Computed values

## Pb3I4Br2 (space group R-3m, no. 166)
r²SCAN shifted to the HSE06 gap with spin–orbit coupling results
refractive index at long wavelengths: 2.47
electronic permittivity: 6.12
refractive index at 589 nm: 2.78
birefringence at long wavelengths: 0.096
birefringence at 589 nm: 0.192
onset of direct absorption at 1 per μm: 2.38 eV

## Na2Pb2(CO3)3 (space group Amm2, no. 38)
r²SCAN shifted to the HSE06 gap with spin–orbit coupling results
refractive index at long wavelengths: 1.79
electronic permittivity: 3.20
refractive index at 589 nm: 1.83
birefringence at long wavelengths: 0.100
birefringence at 589 nm: 0.117
Abbe number: 28

## ScGaO3 (space group P63/mmc)
r²SCAN shifted to the HSE06 gap results
refractive index at long wavelengths: 1.95
electronic permittivity: 3.80
refractive index at 589 nm: 1.98
birefringence at long wavelengths: 0.051
birefringence at 589 nm: 0.050
Abbe number: 40

## CsHgBr2 (space group I-42m, no. 121)
r²SCAN+rVV10 shifted to the HSE06 gap results
refractive index at long wavelengths: 2.17
electronic permittivity: 4.71
refractive index at 589 nm: 2.34
birefringence at long wavelengths: 0.271
birefringence at 589 nm: 0.184
onset of direct absorption at 1 per μm: 1.29 eV

## FrPaO3 (space group Pm-3m, no. 221)
r²SCAN shifted to the HSE06 gap with spin–orbit coupling results
refractive index at long wavelengths: 2.06
electronic permittivity: 4.26
refractive index at 589 nm: 2.11
Abbe number: 33
onset of direct absorption at 1 per μm: 4.60 eV
computed onset above band gap: 0.83 eV

## K2FeO3 (space group C2/c, no. 15)
r²SCAN+U shifted to the HSE06 gap results
refractive index at long wavelengths: 1.99
electronic permittivity: 3.97
refractive index at 589 nm: 2.22
birefringence at long wavelengths: 0.341
birefringence at 589 nm: 0.521
onset of direct absorption at 1 per μm: 2.25 eV

## PdIrSe6 (space group P-1)
r²SCAN+rVV10 shifted to the HSE06 gap results
refractive index at long wavelengths: 3.67
electronic permittivity: 13.4
refractive index at 589 nm: 3.87
birefringence at long wavelengths: 0.611
birefringence at 589 nm: 0.948
onset of direct absorption at 1 per μm: 1.02 eV

## CsCePo2 (space group R-3m, no. 166)
r²SCAN+rVV10 shifted to the HSE06 gap results
refractive index at long wavelengths: 2.42
electronic permittivity: 5.84
refractive index at 589 nm: 2.64
birefringence at long wavelengths: 0.122
birefringence at 589 nm: 0.204
onset of direct absorption at 1 per μm: 2.83 eV

## Bi2MgMnS4Br2 (space group C2/m)
r²SCAN shifted to the HSE06 gap results
refractive index at long wavelengths: 2.66
electronic permittivity: 7.05
refractive index at 589 nm: 2.88
birefringence at long wavelengths: 0.257
birefringence at 589 nm: 0.354
onset of direct absorption at 1 per μm: 2.82 eV

## NaPuBr6 (space group R-3)
r²SCAN+rVV10 shifted to the HSE06 gap results
refractive index at long wavelengths: 2.23
electronic permittivity: 4.96
refractive index at 589 nm: 2.02
birefringence at long wavelengths: 0.029
birefringence at 589 nm: 0.400
onset of direct absorption at 1 per μm: 1.60 eV

## scheelite-type YAsO4
r²SCAN shifted to the HSE06 gap results
refractive index at long wavelengths: 1.87
electronic permittivity: 3.49
refractive index at 589 nm: 1.89
birefringence at long wavelengths: 0.033
birefringence at 589 nm: 0.035
Abbe number: 56

## UTeBr (space group Pmmn, no. 59)
r²SCAN+rVV10 shifted to the HSE06 gap results
refractive index at long wavelengths: 2.47
electronic permittivity: 6.12
refractive index at 589 nm: 2.23
birefringence at long wavelengths: 0.344
birefringence at 589 nm: 0.696
onset of direct absorption at 1 per μm: 1.70 eV

## CsRbPbBr4 (space group I4mm, no. 107)
r²SCAN+rVV10 shifted to the HSE06 gap results
refractive index at long wavelengths: 1.88
electronic permittivity: 3.55
refractive index at 589 nm: 2.00
birefringence at long wavelengths: 0.067
birefringence at 589 nm: 0.136
Abbe number: 7.6

## HfZr2Pt4Sb4 (space group I-42m, no. 121)
r²SCAN shifted to the HSE06 gap results
refractive index at long wavelengths: 3.85
electronic permittivity: 14.8
refractive index at 589 nm: 5.29
birefringence at long wavelengths: 0.048
birefringence at 589 nm: 0.124
onset of direct absorption at 1 per μm: 1.92 eV

## C10H10F6N2Ti (space group Ibam)
r²SCAN+rVV10 shifted to the HSE06 gap results
refractive index at long wavelengths: 1.77
electronic permittivity: 3.12
refractive index at 589 nm: 1.82
birefringence at long wavelengths: 0.315
birefringence at 589 nm: 0.359
Abbe number: 21

## Rb3PbSn2Cl9 (space group P-3m1, no. 164)
r²SCAN+rVV10 shifted to the HSE06 gap results
refractive index at long wavelengths: 2.07
electronic permittivity: 4.28
refractive index at 589 nm: 2.33
birefringence at long wavelengths: 0.015
birefringence at 589 nm: 0.048
onset of direct absorption at 1 per μm: 1.71 eV

## CsTc3Se4Br2 (space group P21/c, no. 14)
r²SCAN+rVV10 shifted to the HSE06 gap results
refractive index at long wavelengths: 2.91
electronic permittivity: 8.49
refractive index at 589 nm: 3.25
birefringence at long wavelengths: 0.246
birefringence at 589 nm: 0.563
onset of direct absorption at 1 per μm: 1.78 eV

## Na2PaTaN4 (space group P2/m, no. 10)
r²SCAN shifted to the HSE06 gap results
refractive index at long wavelengths: 2.62
electronic permittivity: 6.86
refractive index at 589 nm: 2.84
birefringence at long wavelengths: 0.596
birefringence at 589 nm: 0.744
onset of direct absorption at 1 per μm: 2.75 eV

## C12H8F2OS (space group P-1, no. 2)
r²SCAN+rVV10 shifted to the HSE06 gap results
refractive index at long wavelengths: 1.86
electronic permittivity: 3.45
refractive index at 589 nm: 1.93
birefringence at long wavelengths: 0.482
birefringence at 589 nm: 0.583
Abbe number: 16

## Na4Mn2O5 (space group Fddd, no. 70)
r²SCAN+U shifted to the HSE06 gap results
refractive index at long wavelengths: 1.87
electronic permittivity: 3.48
refractive index at 589 nm: 1.93
birefringence at long wavelengths: 0.165
birefringence at 589 nm: 0.194
Abbe number: 20

## C14H8Cl2CuO4 (space group P21/c)
r²SCAN+rVV10 shifted to the HSE06 gap results
refractive index at long wavelengths: 1.91
electronic permittivity: 3.64
refractive index at 589 nm: 1.99
birefringence at long wavelengths: 0.358
birefringence at 589 nm: 0.390
Abbe number: 12

## RbOsO4F (space group C2/m, no. 12)
r²SCAN shifted to the HSE06 gap results
refractive index at long wavelengths: 1.72
electronic permittivity: 2.95
refractive index at 589 nm: 1.77
birefringence at long wavelengths: 0.024
birefringence at 589 nm: 0.024
Abbe number: 18

## HfZr2Ni4Bi2Sb2 (space group I-42m, no. 121)
r²SCAN shifted to the HSE06 gap results
refractive index at long wavelengths: 4.23
electronic permittivity: 17.9
refractive index at 589 nm: 5.48
birefringence at long wavelengths: 0.018
birefringence at 589 nm: 0.271
onset of direct absorption at 1 per μm: 1.39 eV

## PbAs2O4 (space group P21/c, no. 14)
r²SCAN shifted to the HSE06 gap results
refractive index at long wavelengths: 2.01
electronic permittivity: 4.03
refractive index at 589 nm: 2.07
birefringence at long wavelengths: 0.056
birefringence at 589 nm: 0.060
Abbe number: 24